First-principles data

## BaSrPdMg in R3m, rhombohedral
GGA-PBEsol results
resistivity times mean free path, ρλ (in the basal plane): 28.16 10⁻¹⁶ Ω m²
resistivity times mean free path, ρλ (along c): 37.14 10⁻¹⁶ Ω m²
Poisson's ratio (Hill average): 0.360
longitudinal speed of sound in a polycrystal: 2.579 km/s
transverse speed of sound in a polycrystal: 1.205 km/s
elastic Debye temperature: 121.8 K

## Mg2ZrCu in P4/mmm
r²SCAN results
resistivity times mean free path, ρλ (in the basal plane): 8.036 10⁻¹⁶ Ω m²
resistivity times mean free path, ρλ (along c): 14.09 10⁻¹⁶ Ω m²

## HfTi2Zn in P4/mmm, tetragonal
GGA-PBEsol results
resistivity times mean free path, ρλ (in the basal plane): 17.47 10⁻¹⁶ Ω m²
resistivity times mean free path, ρλ (along c): 16.71 10⁻¹⁶ Ω m²
Poisson's ratio (Hill average): 0.288
longitudinal speed of sound in a polycrystal: 4.799 km/s
transverse speed of sound in a polycrystal: 2.618 km/s
elastic Debye temperature: 339.7 K

## MgSc2Sn in P4/mmm, tetragonal
r²SCAN results
resistivity times mean free path, ρλ (in the basal plane): 14.29 10⁻¹⁶ Ω m²
resistivity times mean free path, ρλ (along c): 17.25 10⁻¹⁶ Ω m²

## ScCd2 in P6/mmm, hexagonal, on the lattice of YCd2
GGA-PBEsol results
resistivity times mean free path, ρλ (in the basal plane): 12.86 10⁻¹⁶ Ω m²
resistivity times mean free path, ρλ (along c): 7.516 10⁻¹⁶ Ω m²

## V2CuC in R-3m, on the lattice of V2RhC
GGA-PBEsol results
resistivity times mean free path, ρλ (in the basal plane): 9.453 10⁻¹⁶ Ω m²
resistivity times mean free path, ρλ (along c): 11.38 10⁻¹⁶ Ω m²

## fcc iridium in Fm-3m, cubic, +1.6% biaxial strain in the (111) plane, other dimensions held
r²SCAN results
resistivity times mean free path, ρλ (in the basal plane): 3.772 10⁻¹⁶ Ω m²
resistivity times mean free path, ρλ (along c): 3.894 10⁻¹⁶ Ω m²
energy relative to the unstrained cell: 19.91 meV/atom
mean in-plane stress, positive in tension: 13.35 GPa

## Sc2InTe in R3m
GGA-PBEsol results
resistivity times mean free path, ρλ (in the basal plane): 18.03 10⁻¹⁶ Ω m²
resistivity times mean free path, ρλ (along c): 28.08 10⁻¹⁶ Ω m²
Poisson's ratio (Hill average): 0.304
longitudinal speed of sound in a polycrystal: 4.277 km/s
transverse speed of sound in a polycrystal: 2.268 km/s
elastic Debye temperature: 259.8 K

## MgSi2 in R-3m, on the lattice of MgGe2
r²SCAN results
resistivity times mean free path, ρλ (in the basal plane): 26.08 10⁻¹⁶ Ω m²
resistivity times mean free path, ρλ (along c): 14.25 10⁻¹⁶ Ω m²

## Ti2SiSn in I-4m2, on the lattice of Ti2AlSn
r²SCAN results
resistivity times mean free path, ρλ (in the basal plane): 14.45 10⁻¹⁶ Ω m²
resistivity times mean free path, ρλ (along c): 11.18 10⁻¹⁶ Ω m²

## hcp Zn in P63/mmc, started as Cmcm
r²SCAN results
resistivity times mean free path, ρλ (in the basal plane): 10.29 10⁻¹⁶ Ω m²
resistivity times mean free path, ρλ (along c): 7.657 10⁻¹⁶ Ω m²
energy relative to the hcp structure: 0.00 meV/atom

## Hf2IrAl3 in R-3m, rhombohedral
GGA-PBEsol results
resistivity times mean free path, ρλ (in the basal plane): 15.62 10⁻¹⁶ Ω m²
resistivity times mean free path, ρλ (along c): 12.48 10⁻¹⁶ Ω m²
Poisson's ratio (Hill average): 0.245
longitudinal speed of sound in a polycrystal: 5.265 km/s
transverse speed of sound in a polycrystal: 3.060 km/s
elastic Debye temperature: 397.7 K

## MoRh in P4/mmm, tetragonal
r²SCAN results
resistivity times mean free path, ρλ (in the basal plane): 7.011 10⁻¹⁶ Ω m²
resistivity times mean free path, ρλ (along c): 7.889 10⁻¹⁶ Ω m²

## BaAgCu in P-6m2, hexagonal
GGA-PBEsol results
resistivity times mean free path, ρλ (in the basal plane): 18.29 10⁻¹⁶ Ω m²
resistivity times mean free path, ρλ (along c): 25.53 10⁻¹⁶ Ω m²

## LaNiSi2 in R-3m, rhombohedral, on the lattice of SrNiSi2
r²SCAN+rVV10 results
resistivity times mean free path, ρλ (in the basal plane): 14.25 10⁻¹⁶ Ω m²
resistivity times mean free path, ρλ (along c): 18.84 10⁻¹⁶ Ω m²

## PtRu in R-3m, rhombohedral
r²SCAN results
resistivity times mean free path, ρλ (in the basal plane): 4.354 10⁻¹⁶ Ω m²
resistivity times mean free path, ρλ (along c): 3.767 10⁻¹⁶ Ω m²

## AuPd2Sn in P3m1, trigonal, on the lattice of AuAg2Sn
r²SCAN results
resistivity times mean free path, ρλ (in the basal plane): 10.16 10⁻¹⁶ Ω m²
resistivity times mean free path, ρλ (along c): 19.33 10⁻¹⁶ Ω m²

## BaLu2As2 in I4/mmm
GGA-PBEsol results
resistivity times mean free path, ρλ (in the basal plane): 19.19 10⁻¹⁶ Ω m²
resistivity times mean free path, ρλ (along c): 17.06 10⁻¹⁶ Ω m²
Poisson's ratio (Hill average): 0.289
longitudinal speed of sound in a polycrystal: 2.910 km/s
transverse speed of sound in a polycrystal: 1.585 km/s
elastic Debye temperature: 174.0 K

## YRuIrSi2 in I-4m2, tetragonal
GGA-PBEsol results
resistivity times mean free path, ρλ (in the basal plane): 18.72 10⁻¹⁶ Ω m²
resistivity times mean free path, ρλ (along c): 9.476 10⁻¹⁶ Ω m²
Poisson's ratio (Hill average): 0.259
longitudinal speed of sound in a polycrystal: 5.933 km/s
transverse speed of sound in a polycrystal: 3.386 km/s
elastic Debye temperature: 442.9 K

## L10 PtPd
SOGGA results
resistivity times mean free path, ρλ (in the basal plane): 3.854 10⁻¹⁶ Ω m²
resistivity times mean free path, ρλ (along c): 4.148 10⁻¹⁶ Ω m²
energy relative to the CuPt type structure: 6.52 meV/atom

## Mo3RhPt2 in P4/mmm
GGA-PBEsol results
resistivity times mean free path, ρλ (in the basal plane): 7.474 10⁻¹⁶ Ω m²
resistivity times mean free path, ρλ (along c): 14.79 10⁻¹⁶ Ω m²
Poisson's ratio (Hill average): 0.268
longitudinal speed of sound in a polycrystal: 5.958 km/s
transverse speed of sound in a polycrystal: 3.352 km/s
elastic Debye temperature: 453.5 K

## Ti2CuZn in I4/mmm, tetragonal
r²SCAN results
resistivity times mean free path, ρλ (in the basal plane): 5.336 10⁻¹⁶ Ω m²
resistivity times mean free path, ρλ (along c): 11.03 10⁻¹⁶ Ω m²

## LaSc2N in R-3m
r²SCAN results
resistivity times mean free path, ρλ (in the basal plane): 7.428 10⁻¹⁶ Ω m²
resistivity times mean free path, ρλ (along c): 26.78 10⁻¹⁶ Ω m²

## IrPtCu2 in P4mm, tetragonal
r²SCAN results
resistivity times mean free path, ρλ (in the basal plane): 6.694 10⁻¹⁶ Ω m²
resistivity times mean free path, ρλ (along c): 12.11 10⁻¹⁶ Ω m²

## NbIrZn in P-6m2, hexagonal
r²SCAN results
resistivity times mean free path, ρλ (in the basal plane): 11.18 10⁻¹⁶ Ω m²
resistivity times mean free path, ρλ (along c): 6.801 10⁻¹⁶ Ω m²

## NiCu2 in P-3m1, trigonal
SG4 results
resistivity times mean free path, ρλ (in the basal plane): 6.348 10⁻¹⁶ Ω m²
resistivity times mean free path, ρλ (along c): 9.739 10⁻¹⁶ Ω m²

## MgYLu2O in P4/mmm, tetragonal
GGA-PBEsol results
resistivity times mean free path, ρλ (in the basal plane): 21.52 10⁻¹⁶ Ω m²
resistivity times mean free path, ρλ (along c): 20.08 10⁻¹⁶ Ω m²
Poisson's ratio (Hill average): 0.222
longitudinal speed of sound in a polycrystal: 4.425 km/s
transverse speed of sound in a polycrystal: 2.645 km/s
elastic Debye temperature: 317.5 K

## Sc2AuAl in P4/mmm, tetragonal
GGA-PBEsol results
resistivity times mean free path, ρλ (in the basal plane): 18.48 10⁻¹⁶ Ω m²
resistivity times mean free path, ρλ (along c): 10.97 10⁻¹⁶ Ω m²

## MoRu2RhAl2 in P4mm, tetragonal
GGA-PBEsol results
resistivity times mean free path, ρλ (in the basal plane): 7.113 10⁻¹⁶ Ω m²
resistivity times mean free path, ρλ (along c): 36.72 10⁻¹⁶ Ω m²
Poisson's ratio (Hill average): 0.300
longitudinal speed of sound in a polycrystal: 6.505 km/s
transverse speed of sound in a polycrystal: 3.478 km/s
elastic Debye temperature: 485.4 K

## W2Si in P-3m1, trigonal, on the lattice of W2Al
GGA-PBEsol results
resistivity times mean free path, ρλ (in the basal plane): 7.151 10⁻¹⁶ Ω m²
resistivity times mean free path, ρλ (along c): 5.401 10⁻¹⁶ Ω m²

## Ag2Ni3As in R-3m, rhombohedral
GGA-PBEsol results
resistivity times mean free path, ρλ (in the basal plane): 12.59 10⁻¹⁶ Ω m²
resistivity times mean free path, ρλ (along c): 11.10 10⁻¹⁶ Ω m²
Poisson's ratio (Hill average): 0.341
longitudinal speed of sound in a polycrystal: 4.978 km/s
transverse speed of sound in a polycrystal: 2.443 km/s
elastic Debye temperature: 345.8 K

## ZrRu2Sb in P4/mmm, tetragonal
r²SCAN results
resistivity times mean free path, ρλ (in the basal plane): 35.07 10⁻¹⁶ Ω m²
resistivity times mean free path, ρλ (along c): 10.76 10⁻¹⁶ Ω m²